Simulation summary

rev-vdW-DF2 predicts that an ordered monolayer of the carboxylic acid C3H6O2 (R-COOH → RCOO* + ½ H2, R = ethyl) on adsorbate-free Cu(100) surface (remark: not checked against measurements; a small difference, which magnifies errors) has a ΔE per added molecule (3.94 → 4.51 molecules/nm², ΔE < 0 favorable) of -1.2 eV and a ΔE per added molecule (4.51 → 5.26 molecules/nm², ΔE < 0 favorable) of -1.1 eV.
optB88-vdW//r²SCAN+rVV10 predicts that an inhibitor layer of CF3COOH (bound by CF3COOH → C2O2F3* + ½ H2) on Ru(0001) (clean surface) (surface cell area 1.57 nm²) (remark: r2SCAN+rVV10 missed its lab check on layers' densities and losses) has a reaction energy per newly adsorbed molecule as the surface density rises from 4.4 to 5.1 molecules/nm² of -1.41 eV, a reaction energy per newly adsorbed molecule as the surface density rises from 5.1 to 5.7 molecules/nm² of -1.20 eV, a reaction energy per newly adsorbed molecule as the surface density rises from 5.7 to 6.3 molecules/nm² of -0.50 eV and a reaction energy per newly adsorbed molecule as the surface density rises from 6.3 to 7 molecules/nm² of 1.23 eV.
r²SCAN+rVV10 gives an inhibitor layer of acetic acid (bound by AcOH → C2H3O2* + ½ H2) on W(110) (clean surface) (surface cell area 1.48 nm²) (remark: this method missed its lab check on layers' densities and losses) a reaction energy per newly adsorbed molecule as the surface density rises from 4.7 to 6.1 molecules/nm² of -2.52 eV, a reaction energy per newly adsorbed molecule as the surface density rises from 6.1 to 6.7 molecules/nm² of -2.40 eV, a reaction energy per newly adsorbed molecule as the surface density rises from 6.7 to 7.4 molecules/nm² of -0.77 eV and a reaction energy per newly adsorbed molecule as the surface density rises from 7.4 to 8.1 molecules/nm² of 1.22 eV.
rev-vdW-DF2 predicts that an ordered monolayer of the carboxylic acid C3H6O2 (R-COOH → RCOO* + ½ H2, R = ethyl) on adsorbate-free Mo(110) surface (remark: not checked against measurements; a small difference, which magnifies errors; at one density or more, a carboxylate has bent over, and binds through its carbon too) has a ΔE per added molecule (3.58 → 4.09 molecules/nm², ΔE < 0 favorable) of -2.1 eV and a ΔE per added molecule (4.09 → 4.77 molecules/nm², ΔE < 0 favorable) of -2.4 eV.
rev-vdW-DF2//r²SCAN+rVV10 gives an inhibitor layer of CF3C2H4SH (bound by CF3C2H4SH + OH* → C3H4SF3* + H2O) on OH-terminated amorphous Al2O3 (7.2 OH nm⁻²) (surface cell area 1.11 nm²) (remark: r2SCAN+rVV10 missed its lab check on layers' densities and losses; one patch of a glass that a learned potential made; the slab has a lower form) a reaction energy per newly adsorbed molecule as the surface density rises from 0 to 0.9 molecules/nm² of -0.05 eV and a reaction energy per newly adsorbed molecule as the surface density rises from 0.9 to 1.8 molecules/nm² of -0.09 eV.
rev-vdW-DF2 gives an ordered monolayer of the phosphonic acid C10H6F17O3P (R-PO(OH)2 → RPO3H* + H*, R = 1H,1H,2H,2H-perfluorodecyl, H* on a surface anion) on bare monoclinic HfO2(001) (remark: not checked against measurements; a small difference, which magnifies errors; at one density or more, protons moved, so the layer isn't quite the equation's product; at one density or more, includes a rearrangement of the surface; at one density or more, the reference surface relaxed to a lower form) a ΔE per added molecule (1.90 → 2.53 molecules/nm², ΔE < 0 favorable) of -3.5 eV.
r²SCAN+rVV10 on rev-vdW-DF2 geometries predicts that an ordered monolayer of the alcohol C18H38O (R-OH → RO* + H*, R = octadecyl, H* on a surface anion) on anatase-type TiO2 with a clean exposed (101) plane (remark: not checked against measurements; a small difference, which magnifies errors; at one density or more, protons moved, so the layer isn't quite the equation's product) has a ΔE per added molecule (2.58 → 3.45 molecules/nm², ΔE < 0 favorable) of -2.3 eV and a ΔE per added molecule (3.45 → 5.17 molecules/nm², ΔE < 0 favorable) of -2.7 eV.
RPBE//r²SCAN+rVV10 predicts that an inhibitor layer of acetic acid (bound by AcOH → C2H3O2* + ½ H2) on pristine TiN(100) (surface cell area 1.78 nm²) (remark: r2SCAN+rVV10 missed its lab check on layers' densities and losses) has a reaction energy per newly adsorbed molecule as the surface density rises from 0 to 0.6 molecules/nm² of -1.50 eV, a reaction energy per newly adsorbed molecule as the surface density rises from 0.6 to 1.1 molecules/nm² of -1.46 eV, a reaction energy per newly adsorbed molecule as the surface density rises from 1.1 to 1.7 molecules/nm² of -1.40 eV, a reaction energy per newly adsorbed molecule as the surface density rises from 1.7 to 2.2 molecules/nm² of -1.40 eV, a reaction energy per newly adsorbed molecule as the surface density rises from 2.2 to 3.4 molecules/nm² of -1.31 eV and a reaction energy per newly adsorbed molecule as the surface density rises from 3.4 to 3.9 molecules/nm² of -1.36 eV.
r²SCAN+rVV10 gives an inhibitor layer of (dimethylamino)trimethylsilane (bound by SiMe3(NMe2) → SiC3H9* + C2H6N*, opening a bond of the surface) on amorphous SiO2 with 4.1 F per nm² (1.45 nm² cell) (remark: this method missed its lab check on layers' densities and losses; one more molecule would fit; one patch of a glass that a learned potential made; sensitive to the site; the slab has a lower form; this layer may not form) a reaction energy per newly adsorbed molecule as the surface density rises from 0 to 0.7 molecules/nm² of -2.30 eV and a reaction energy per newly adsorbed molecule as the surface density rises from 0.7 to 1.4 molecules/nm² of -0.69 eV.
r²SCAN+rVV10 on rev-vdW-DF2 geometries predicts that an ordered monolayer of the thiol C11H24S (R-SH → RS* + H*, R = undecyl, H* on a surface anion) on bare monoclinic WO3(001) (remark: not checked against measurements; a small difference, which magnifies errors; at one density or more, protons moved, so the layer isn't quite the equation's product) has a ΔE per added molecule (1.84 → 3.69 molecules/nm², ΔE < 0 favorable) of -1.9 eV.
optB88-vdW on rev-vdW-DF2 geometries predicts that an ordered monolayer of the phosphonic acid C11H25O3P (R-PO(OH)2 → RPO3H* + H*, R = undecyl, H* on a surface anion) on bare m-ZrO2(-111) surface (remark: not checked against measurements; a small difference, which magnifies errors; at one density or more, a proton has passed between the heads, so the equation gives their average form; at one density or more, protons moved, so the layer isn't quite the equation's product) has a ΔE per added molecule (2.25 → 4.51 molecules/nm², ΔE < 0 favorable) of -3.1 eV.